DFT results

Within r2SCAN + Boltzmann transport with a constant mean free path, Ca2Pd3Ge (R-3m) (r2SCAN structure) (remark: not checked against measurements) is found to have a transverse orbital magnetoresistance Δρ/ρ (averaged over three axes, with field times mean free path at 100 T nm) of 2.3 %, a transverse orbital magnetoresistance Δρ/ρ (averaged over three axes, with field times mean free path at 1000 T nm) of 62 %, a longitudinal orbital magnetoresistance Δρ/ρ (averaged over three axes, with field times mean free path at 100 T nm) of 1.2 % and a longitudinal orbital magnetoresistance Δρ/ρ (averaged over three axes, with field times mean free path at 1000 T nm) of 27 %.

the H + Zn system (two neutral atoms in free space) (unrestricted formalism, lowest electronic state obtained) was studied in scalar-relativistic r2SCAN, where its net number of unpaired spins (0.6 Å apart) equals 1, its net number of unpaired spins (0.7 Å apart) equals 1, its net number of unpaired spins (0.8 Å apart) equals 1, its net number of unpaired spins (0.9 Å apart) equals 1, its net number of unpaired spins (1 Å apart) equals 1 and its net number of unpaired spins (1.1 Å apart) equals 1.

Ag on Ga's site in wurtzite GaN (P63mc) (net spin 1 μB at charge -1 and 0 μB at charge -2, in a metastable form at charge -1) was studied in DD-r2SCAN (remark: from an extrapolated curve; such barriers missed their lab check, and real ones can be far lower), where its classical capture barrier from the configuration-coordinate curves (hole capture at charge -2) equals 1.57 eV.

Within harmonic transition-state theory on optB88-vdW//rev-vdW-DF2, the reaction MoOCl* → MoCl* + O* on Mo(111) (remark: the same calculation in rev-vdW-DF2 missed its lab check on barriers) is found to have a log10 of the forward rate constant in s⁻¹ (200 °C) of 4.9, a log10 of the forward rate constant in s⁻¹ (300 °C) of 6.4, a log10 of the forward rate constant in s⁻¹ (400 °C) of 7.3 and a log10 of the backward rate constant in s⁻¹ (300 °C, per site at unit coverages) of 7.4.

An In atom (neighbours O at 2.05, 2.06, 2.25 and 2.47 Å; H at 1.79 Å; nearest metal In at 3.05 Å; 1.79 Å from the defect) at an O vacancy holding two H (charge 0; as two H on metals; the missing O was bonded to 4 In; nearest metals In at 1.9 Å, In at 2.4 Å, In at 2.6 Å, In at 3.5 Å and In at 3.6 Å) in In-Ga-Zn oxide (amorphous, 2:1:1 metal atomic ratio) was studied in LAK ΔSCF on r2SCAN geometries (remark: not checked against measurements; a learned potential made the glass; includes a lasting rearrangement of the glass), where its core-level In 3d binding-energy shift (relative to its element's mean in the defect-free film) equals 0.64 eV.

Li replacing In in indium monoarsenide (InAs) (defects of charge -2 at 1 × 10²⁰ cm⁻³, no scattering by free electrons or holes) was studied in PBEsol (partly with r2SCAN force constants) + T-matrix and Boltzmann transport (remark: the same calculation in r2SCAN missed its lab check on dopants that give free carriers; the defect's scattering is probably a little low; the change in the bonds probably reaches beyond the atoms calculated; the host's gap nearly or wholly closes in this functional), where its mean phonon-defect scattering rate (0.5 THz) equals 0.37 ns⁻¹, its mean phonon-defect scattering rate (1 THz) equals 18 ns⁻¹, its mean phonon-defect scattering rate (1.5 THz) equals 58 ns⁻¹ and its mean phonon-defect scattering rate (2 THz) equals 68 ns⁻¹.

a free-standing (010) slab of monoclinic (P21/c) ZrO₂ with 6 cation layers (with 4 adsorbed H₂O per face in a 27 Å² surface unit cell) was studied in HSE06 on r2SCAN+rVV10 geometries (remark: not checked against measurements; some molecules are loosely bound and turn easily; sensitive to the arrangement of H; the k-mesh can miss a band edge), where its ionisation energy (mean of both faces) equals 7.71 eV, its electron affinity (mean of both faces) equals 2.33 eV and its calculated band gap (counting any surface states) equals 5.37 eV.

Within RPBE on r2SCAN+rVV10 geometries, a shorted capacitor of tetragonal (P4mm) PbTiO3 (001) between Cr(001) electrodes (17 cation planes thick, ending in TiO2, bcc Cr strained to fit the film, abrupt single-domain model) (remark: the same calculation in r2SCAN+rVV10 missed its lab check; carriers spilled into the film in r2SCAN+rVV10, so barriers and fields reflect a pinned band edge, not the interface; includes any change in the interface's bonding) is found to have a change in the electron barrier on polarization switching (pointing away from the electrode minus toward it) of 0.48 eV.

Within HSE06 on r2SCAN+rVV10 geometries, antipolar orthorhombic (Pbca) ZrO2 with Al on 3.12% of the cation sites and Ta on 3.12% of the cation sites (stress-free, one quasi-random Zr30AlTaO64 cell) (remark: not checked against measurements) is found to have an energy relative to the polar Pca21 phase of 0.8 meV per formula unit.

Within ωB97M-V/C-PCM//B3LYP-D4, the aqueous cleavage of the Si-F bond of Si(OSiH3)3-F (a cluster model of fluorinated SiO2) by HO2⁻ (keeping its O-O bond) (with 3 extra explicit water molecules and 1 M etchant, via an associative route) (remark: this method missed its lab check) is found to have a Gibbs energy barrier at 25 °C (largest rise from the reactants or any minimum reached first) of 33.3 kJ/mol and a log10 of the Eyring rate per bond in s⁻¹ (25 °C, 1 mol/L of etchant) of 7.0.

Within CCSD(T)//ωB97X-D3(BJ), the gas-phase ion-pair dissociation e⁻ + RuH₂F → RuHF⁺ + H⁻ + e⁻ (remark: not checked against measurements; a species has a lower, rearranged form) is found to have a thermochemical threshold energy at 0 K of 10.55 eV.

SiHMe3 adsorbed on hydroxylated anatase TiO2(001), with 4.7 terminal OH per nm² (undissociated, 0.78 molecules/nm²) was studied in r2SCAN+rVV10 (remark: not checked against measurements; the real surface's reconstruction is left out), where its adsorption energy (negative if bound) equals -0.48 eV.

AlMe2Cl adsorbed on graphite(0001) (undissociated, 0.77 molecules/nm²) was studied in RPBE-D3//r2SCAN+rVV10 (remark: not checked against measurements; counts from the monomer, though the vapour can be largely dimers), where its adsorption energy (negative if bound) equals -0.51 eV.

Within r2SCAN on r2SCAN+rVV10 geometries, a C atom (bonded to 2 O and C) of intact adsorbed EtCOOH on bare Ir(111) slab (surface coverage 0.98 nm⁻²) is found to have a Bader charge of C (ground state) of 1.57 e, a Bader charge of C (with the core hole, counting its charge) of 0.36 e and an adsorbate's gain of Bader electrons with the core hole (which overstates the charge transfer) of 0.85.

The vacancy–H complex (V_{O}–Hᵢ) in bixbyite diindium trioxide (#206) (spin state with total moment 1 μB for defect charge +2 and 0 μB for defect charge +1, metastable form of the defect at charge +1) was studied in HISS (remark: one charge is never the lowest (negative U); the pair isn't bound at some charges), where its mass-weighted displacement ΔQ between the charge states (+2/+1) equals 3.36 amu^½ Å and its largest displacement of an atom between the charge states (+2/+1) equals 0.19 Å.

Within LAK on r2SCAN geometries, an O atom (bonded to 3 In and 1 Zn; 2.67 Å from the defect) at an O vacancy holding two H (charge +2; as one H on metal and a hydroxyl; the missing O was bonded to 3 In and 1 Ga; nearest metals Ga at 1.9 Å, In at 2.3 Å, In at 2.4 Å, In at 2.6 Å and In at 3.5 Å) in low-density a-InGaZnO₄ (ρ = 5.53 g/cm³) (remark: such values missed their lab check; a learned potential made the glass; includes a lasting rearrangement of the glass) is found to have a quadrupole coupling C_Q of ¹⁷O of 3.14 MHz.

the gas-phase ion-pair formation e⁻ + BMe2(NMe3) → BMe2⁻ + NMe3⁺ + e⁻ was studied in B2GP-PLYP-D3(BJ)//ωB97X-D3(BJ) (remark: not checked against measurements), where its thermochemical threshold energy at 0 K equals 8.74 eV.

Within rev-vdW-DF2, the reaction RuO(CH2CHCHCH2)* → RuO* + CH2CHCHCH2* on Ru(0001) (remark: this method missed its lab check) is found to have an activation barrier from the adsorbed reactant of 0.64 eV.

Within ωB97M-V//ωB97X-D3(BJ), the gas-phase DEA reaction SiCl₂ + e⁻ → SiCl + Cl⁻ (remark: not checked against measurements) is found to have a thermochemical threshold energy at 0 K of 0.96 eV.

Within GGA-PBEsol, the band of the O-H stretch of weakly hydrogen-bonded OH bonded to Si (2 modes per cell) at the reacting site before the step O-H* + HfCp(NMe2)3 → O-Hf(C5H5)(NMe2)2* + HNMe2 on hydroxylated α-cristobalite SiO₂(101) (single silanols, 4.9 OH/nm²) (lateral cell size 1.6 nm²) (remark: not checked against measurements) is found to have an infrared intensity (per cell, field normal to the surface) of 29 km/mol.

Within r2SCAN+rVV10, the etch step *Al + *NH2 + HBr(g) → *Al-Br + NH3(g) (HBr turning NH2 into NH3) on AlN(101̄0) surface with one NH₂ on every surface Al atom and one H on every surface N atom (periodic slab with a lateral area of 0.93 nm²) (remark: not checked against measurements) is found to have a reaction energy (from the separated reactants to the separated products) of -0.85 eV and a reaction energy (from the separated reactants to the separated products, at the best site found) of -0.96 eV.

Within r2SCAN+rVV10//rev-vdW-DF2, CHOH(a) → CH(a) + OH(a), θ-CuAl₂(001), Al termination (remark: the same calculation in rev-vdW-DF2 missed its lab check) is found to have an activation barrier from the adsorbed reactant of 0.44 eV.

the gas-phase dissociation TaH2F3 → TaH2F2 + F was studied in B2GP-PLYP-D3(BJ)//ωB97X-D3(BJ) (remark: not checked against measurements), where its bond dissociation energy at 0 K equals 5.80 eV.

GaN (wurtzite), La content 41.7% of cation sites (no applied stress, one SQS realization with cell contents Ga₂₈La₂₀N₄₈) was studied in GGA-PBEsol (remark: not checked against measurements), where its static permittivity perpendicular to c (at fixed strain) equals 21.54 and its static permittivity along c (at fixed strain) equals 23.12.